DFT results

DFT-r2SCAN predicts that Al2Ag4Y3 (C2/m, #12) has a mean Bader basin volume (Y) of 16.6 Å³, a mean Bader basin volume (Ag) of 27.9 Å³ and a mean Bader basin volume (Al) of 17.3 Å³.

r2SCAN+rVV10 gives C24H30Cl4N4O2 (P-1, #2) a mean Bader basin volume (C) of 10.3 Å³, a mean Bader basin volume (H) of 4.7 Å³, a mean Bader basin volume (O) of 20.4 Å³, a mean Bader basin volume (N) of 12.2 Å³ and a mean Bader basin volume (Cl) of 36.2 Å³.

r2SCAN+U+rVV10 predicts that C5H6MnN2O6 (P21/c, #14) has a mean Bader basin volume (Mn) of 10.5 Å³, a mean Bader basin volume (C) of 7.1 Å³, a mean Bader basin volume (O) of 16.8 Å³, a mean Bader basin volume (N) of 12.4 Å³ and a mean Bader basin volume (H) of 2.7 Å³.

DFT-r2SCAN gives InPbAgF6 (P42nm, #102) a mean Bader basin volume (Ag) of 21.1 Å³, a mean Bader basin volume (Pb) of 22.7 Å³, a mean Bader basin volume (In) of 11.4 Å³ and a mean Bader basin volume (F) of 16.5 Å³.